Simulation summary

Tl2SrPbI6 (No. 12) by DFT-r2SCAN => crystal density 5.657 g/cm3, mean distance to the closest neighbouring atom 3.296 Å, length of lattice vector a 15.35 Å, b 4.701 Å, length of lattice vector c 11.92 Å, lattice angle β of the conventional cell 90.35 degrees
Al3GaPAs2Sb (Cm) by DFT-PBEsol => crystal density 3.989 g/cm3, mean distance to the closest neighbouring atom 2.434 Å, length of lattice vector a 13.45 Å, b 4.055 Å, length of lattice vector c 7.024 Å, lattice angle β of the conventional cell 99.98 degrees